Computed values

Formula & Symmetry & Case & Functional & Remark & Result \\
\hline
TiSi2 & Fddd & Ir on Si's site & PBEsol on r2SCAN geometries & not checked against measurements & defect formation energy of dissolved Ir, chemical potentials fixed by bulk Ir and bulk Si 1.16 eV \\
cleavage by HF$_{2}$⁻ with NH$_{4}$⁺ of the Si–N bond of Si(OSiH$_{3}$)$_{3}$–NHSiH$_{3}$, a silicon oxynitride cluster, in aqueous medium & - & microsolvated by 3 additional H2O, c(preassociated etchant) = 1 mol/L, associative path & r2SCAN-D4/SMD//B3LYP-D4 & this method missed its lab check & Gibbs free energy of association of the separated reactants into the reactant complex at 25 °C 29.0 kJ/mol; Gibbs free energy difference ΔG at 25 °C of transition state 1 (Si-F formation accompanied by H transfer) with respect to the sum of the isolated reactants 45.6 kJ/mol; G(first intermediate, adduct) − G(separated reactants) at 25 °C 27.5 kJ/mol; Gibbs free energy of the second transition state (H transfer) relative to the separated reactants at 25 °C 36.8 kJ/mol; Gibbs free energy of the second intermediate (adduct) relative to the separated reactants at 25 °C 4.4 kJ/mol; G(TS3, Si-N breaking) − ΣG(isolated reactants) at 25 °C 23.1 kJ/mol \\